First-principles data

reaction Ni(CH2CHCH2)2* → Ni(CH2CHCH2)(CH2CHCH)* + H* on Ni-terminated δ-Ni2Si(100) (axes b < a < c) precovered with 7.6 H per nm², supercell area of 1.05 nm² by r2SCAN+rVV10//rev-vdW-DF2 (remark: the same calculation in rev-vdW-DF2 missed its lab check on clean surfaces' barriers; the layer rearranges into a higher form than its reference, and a lower one may exist; it binds differently on the clean surface) => change in transition-state energy from the clean surface, with both energies relative to the gas 0.79 eV
clean (010) surface of β-Ga₂O₃, Si atom (in Cl4Si2; bonded to 2 Cl and Si, and to O of the surface; Si-Cl 2.05 to 2.09 Å, Si-Si 2.36 Å, Si-surface O 1.64 Å) of reacted Si2Cl6 (split into Cl4Si2 (on O) and 2 × Cl (on Ga)), adsorbed at a surface density of 0.73 × 10¹⁴ per cm² by r2SCAN+rVV10 (remark: the surface is metastable, as it has a lower form; other products may be lower) => height z (z = 0 at the top heavy atom of the adsorbate-free surface) 2.0 Å
hydroxylated α-Al₂O₃(11̄02) surface with 4.1 terminal and 4.1 bridging OH groups per nm², O atom (bonded to H and C; donating an H bond to O) of intact adsorbed acetylacetone (enol), adsorbed at a surface density of 0.82 × 10¹⁴ per cm² by r2SCAN+rVV10 (remark: at best metastable, as a reacted form is lower) => length of the O–H bond 1.03 Å, length of the O–C bond 1.30 Å, hydrogen-bond distance from the donated H to the O acceptor 1.59 Å, height z (z = 0 at the top heavy atom of the adsorbate-free surface) 1.1 Å
ordered Hf₀.₅Zr₀.₅O₂ (space group Pc, #7), substitutional tantalum on the hafnium site next to substitutional yttrium on the zirconium site, polar orthorhombic phase, Hf and Zr in alternate (001) planes, charge +1, spin 1/2, about C1 symmetry, nucleus: Ta with 7 O at 1.92 to 2.26 Å, part of the defect, 4.84 Å from the atom with the most spin by PBEsol on HSE06 geometries (remark: transition-metal guests' couplings missed their lab check; a lower, rearranged state exists; the PAW potential made test molecules' isotropic parts too large; the isotropic part lacks core polarization) => isotropic hyperfine coupling constant of ¹⁸¹Ta 0.62 MHz
protonolysis reaction Ru(OH)₂Cl₂(g) + H₂O(g) → Ru(OH)₃Cl(g) + HCl(g) by ωB97M-V//ωB97X-D3(BJ) (remark: this method missed its lab check on transition metals' reaction enthalpies) => Δ_rH(298 K) 13.1 kJ/mol, molar Gibbs energy change on reaction at 100 °C and a pressure of 1 bar 21.1 kJ/mol, molar Gibbs energy change on reaction at 200 °C and a pressure of 1 bar 23.1 kJ/mol, molar Gibbs energy change on reaction at 300 °C and a pressure of 1 bar 25.0 kJ/mol, molar Gibbs energy change on reaction at 400 °C and a pressure of 1 bar 26.9 kJ/mol
amorphous oxide with a metal composition of In:Ga:Zn = 3:1:1, O atom (bonded to 2 In and 1 Ga; to 3 In and 1 Ga without the defect; 3.47 Å from the defect) at an O vacancy holding one H (charge +1; as H on metal; the missing O was bonded to 2 In and 2 Zn; nearest metals Zn at 1.5 Å, In at 2.2 Å, In at 2.3 Å, Zn at 2.3 Å and Zn at 3.4 Å) by r2SCAN meta-GGA (remark: not checked against measurements; a learned potential made the glass; without the cell's charged background, about 0.2 eV higher per unit of positive charge; with the core hole its sign may differ) => initial-state chemical shift of the O 1s binding energy from its mean in the defect-free film 0.24 eV, O 1s binding energy shift without final-state effects, relative to the same atom in the absence of the defect -0.29 eV
NbC (space group Fm-3m), Bi migration by the vacancy mechanism, on C's site, paired with a vacancy of C by PBEsol on r2SCAN geometries (remark: not checked against measurements; the ideal crystal is unstable in this method; activation energies built on it missed their lab check) => barrier to long-range 3D migration 3.53 eV, highest transition-state energy among the impurity hops, referenced to the ground-state impurity–vacancy complex 2.98 eV
bcc Mo bicrystal with Sb at its Σ3 (110) twist boundary, solute coverage of one atom per 0.84 nm² by RPBE (remark: only its sign in r2SCAN was checked against measurements) => solute-induced change in the work of separation per solute atom in the Rice-Wang model, lowest-energy site on either fracture surface (negative = embrittling) -2.42 eV
molybdenum disilicide (MoSi₂) (space group I4/mmm, #139), interstitial boron (Bᵢ) diffusion, along the [001] axis of most rapid transport, exposed to B₂H₆ and H₂ at 1 bar each, treated as a dilute solid solution with no compound precipitation by PBEsol + harmonic transition-state theory on rescaled r2SCAN geometries and vibrations (remark: not checked against measurements) => log₁₀ of the permeability Φ (atoms m⁻¹ s⁻¹) at 100 °C -27.6, log₁₀ of the permeability Φ (atoms m⁻¹ s⁻¹) at 400 °C -2.9, log₁₀ of the permeability Φ (atoms m⁻¹ s⁻¹) at 800 °C 8.6
gallium(III) phosphide (GaP), substitutional oxygen on the phosphorus site next to substitutional zinc on the gallium site, charge -1, spin 1/2, about Cs symmetry, nucleus: Ga with 4 P at 2.36 to 2.37 Å, 3.94 Å from the atom with the most spin by DD-PBE0 on HSE06 geometries (remark: this charge is never the stable one) => net spin within the atom's Voronoi cell 0.022 electrons
free-standing HfO₂ slab (parent phase: tetragonal P42/nmc, orientation: (001), cation layers: 6), 2 adsorbed H₂O per face per 25 Å² surface unit cell, indices based on a 3.6 × 3.6 × 5.2 Å unit cell by LDA on r2SCAN+rVV10 geometries (remark: not checked against measurements; the film left that phase as it relaxed, and what it became depends on the search; sensitive to the arrangement of H) => absolute value of the vacuum-level discontinuity across the film 0.00 eV
Ti5Si3 (space group P63/mcm), Hf migration by the vacancy mechanism, on Ti's site, paired with a vacancy of Ti, rich limits set by the pure elements or spontaneous vacancies, ignoring other compounds by RPBE on r2SCAN geometries (remark: the same calculation in r2SCAN missed its lab check; a structure wasn't relaxed in its final electronic state; diffusion in real samples may be far faster) => activation energy of diffusion with equilibrium vacancies, Ti-rich 5.38 eV, activation energy of diffusion with equilibrium vacancies, Si-rich 4.18 eV
O diffusing through the bulk of bcc Ta by DFT (PBEsol) (remark: the same calculation in r2SCAN missed its lab check) => Q (formation + migration) 1.04 eV
interstitial H near the interface of pseudomorphic Al0.5Ga0.5N on GaN(0001), 2.7 Å into the GaN from interface 1, the Ga face, (0001), of GaN against Al0.5Ga0.5N, bonded to 1 N at charge +1, bonded to 3 Ga at charge -1, Fermi level at the VBM of GaN, against H2 molecules by HSE06 hybrid DFT (remark: one site in one model; not checked against measurements) => defect formation energy E_f for q = +1 -0.70 eV, defect formation energy E_f for q = 0 3.02 eV
amorphous In-Ga oxide (In:Ga = 1:2), O atom (bonded to 2 In and 1 Ga; 3.47 Å from the defect) at an O vacancy (charge 0; the missing O was bonded to 2 In and 1 Ga; nearest metals Ga at 1.6 Å, In at 1.7 Å, In at 2.7 Å, In at 2.9 Å and Ga at 3.4 Å) by r2SCAN meta-GGA (remark: not checked against measurements; a learned potential made the glass; with the core hole its sign may differ) => initial-state chemical shift of the O 1s binding energy from its mean in the defect-free film 0.04 eV, O 1s binding energy shift without final-state effects, relative to the same atom in the absence of the defect -0.23 eV
amorphous In2O3, O atom (neighbours In at 2.07 Å (which has 5 O), In at 2.12 Å (6 O), In at 2.15 Å (6 O); 2.21 Å from the defect) at an O vacancy (charge +2; the missing O was bonded to 3 In; nearest metals In at 2.0 Å, In at 2.1 Å, In at 2.2 Å, In at 3.4 Å and In at 3.6 Å), 1 eV broadening, energy scale calibrated to ZnO's measured peak by r2SCAN with half a core hole (remark: such values missed their lab check; a learned potential made the glass) => onset energy of the oxygen K-edge NEXAFS spectrum at the 0.25 Mb level 531.30 eV, spectral centroid E_c of the oxygen K-edge absorption in the range 528 to 548 eV 537.93 eV, 1st peak energy in O K-XANES (of 2 peaks) 533.8 eV, E_peak (O K-edge XAS, 2nd of 2 peaks) 536.4 eV
clean Co(0001), adsorbed product of the step ZnEt2 → ZnEt* + Et*, adsorbed at a surface density of 1.19 × 10¹⁴ per cm² by r2SCAN on r2SCAN+rVV10 geometries (remark: the product may have lower forms) => work function after adsorption 4.29 eV
CH₃CHOH on acac-precovered Ru(0001) (2.5 acac/nm²), 1.59 nm² cell, acac: acetylacetonate by rev-vdW-DF2 => d(C_ads–Ru_surf), shortest 2.16 Å, d(O_ads–Ru_surf), shortest 2.20 Å, longest carbon-hydrogen bond length in the adsorbate 1.11 Å, C–C bond length in the adsorbate 1.51 Å, r(C–O) within the adsorbate 1.48 Å, r(O–H) within the adsorbate 1.01 Å
reaction Rh(EtCp)(cod)* → Rh(EtCp)* + cod* on Rh(111) precovered with 1.3 (EtCp) per nm², 1.57 nm² cell, cod: 1,5-cyclooctadiene by harmonic transition-state theory on optB88-vdW//rev-vdW-DF2 (remark: the same calculation in rev-vdW-DF2 missed its lab check on clean surfaces' barriers; any barrier to entering the layer is left out; DFT didn't follow the whole path; may be too fast, as any rise to the separated fragments isn't counted) => log10 γ (reaction probability per gas-phase collision with the surface, no blocking by the layer, 300 °C) -2.8
H₃O⁺-mediated Si–O bond hydrolysis in Si(OSiH₃)F₂–OSiH₃ (SiO₂ cluster model) in aqueous solution, associative path, 1 extra explicit water, 1 M etchant by DLPNO-CCSD(T)/CBS//B3LYP-D4 plus ωB97M-V/SMD solvation (remark: this method missed its lab check; with so few waters the separated reactants lie too high, so the etchant seems too reactive) => ΔG_RC relative to isolated reactants (T = 25 °C) 42.6 kJ/mol, ΔG of the first intermediate (adduct) vs. separated reactants at 25 °C 88.0 kJ/mol, Gibbs energy ΔG of transition state 2 (transfer of hydrogen) relative to the infinitely separated reactants at 25 °C 111.1 kJ/mol, ΔG of the second intermediate vs. separated reactants (adduct, 25 °C) 91.2 kJ/mol, Gibbs free energy change for forming the third intermediate (adduct) from the isolated reactants at 25 °C 92.2 kJ/mol, G(TS3, H transfer) − G(isolated reactants) at 25 °C 104.5 kJ/mol
Zn2SnO4 (P4122) with In on 12.5% of the Zn sites (3.1×10²¹ cm⁻³), periodic array of neutral dopants, site beside 4 O, at the undoped r2SCAN lattice, site symmetry 2, no spin-orbit coupling by r2SCAN meta-GGA (remark: the same calculation in HSE06 missed its lab check; another form is close in energy, and other methods may prefer it) => calculated ΔE_g on doping (host-like band edges) -0.287 eV
the gas-phase ligand exchange MoOF4 + SiH2I2 → MoOF3I + SiH2FI by transition-state theory with Eckart tunneling on ωB97M-V//ωB97X-D3(BJ) (remark: not checked against measurements; part of the path wasn't followed, so the barrier may be higher) => log10 of the per-collision reaction probability at 100 °C in the high-pressure limit -12.0, log10 of the per-collision reaction probability at 200 °C in the high-pressure limit -10.6, log10 of the per-collision reaction probability at 300 °C in the high-pressure limit -9.7, log10 of the per-collision reaction probability at 400 °C in the high-pressure limit -9.0
polar orthorhombic (Pca21) Hf₀.₅Zr₀.₅O₂ with Sr on 6.25% of the cation sites and compensating vacancies on 3.12% of the O sites, (111)-oriented film at +2% epitaxial strain, biaxial, one Hf₁₅Zr₁₅Sr₂O₆₂ special quasirandom structure, uniform switching in which polar layers become spacers and vice versa by DFT (PBEsol) (remark: not checked against measurements; a lower form of the start was found late in this method) => energy barrier for polarization reversal 40.1 meV per formula unit, relative energy of the reversed state (initial state = 0, dopants not redistributed) 28.5 meV per formula unit, ½ΔP on switching, c-axis component 35.2 μC/cm²
substrate-free ZrO₂ film with a thickness of 6 cation layers, cut parallel to the (100) plane of the polar Pca21 crystal, polarization axis c, 1×2 in-plane supercell, no surface passivation, 1 Zr replaced by Sr plus 1 O vacancy per 51 Å², substitution one cation layer below the outermost by r2SCAN+rVV10 (remark: not checked against measurements; includes a move of the O vacancy to the surface) => mean Δ bond vector, doped vs undoped, in cation layer 1 from the dopant-side face 0.58 Å, mean Δ bond vector, doped vs undoped, in cation layer 2 from the dopant-side face 0.43 Å, mean Δ bond vector, doped vs undoped, in cation layer 3 from the dopant-side face 0.18 Å, mean Δ bond vector, doped vs undoped, in cation layer 4 from the dopant-side face 0.04 Å, mean Δ bond vector, doped vs undoped, in cation layer 5 from the dopant-side face 0.02 Å, mean Δ bond vector, doped vs undoped, in cation layer 6 from the dopant-side face 0.02 Å